1. WNb (Pm-3m): PBE volume 17.0 Å³/atom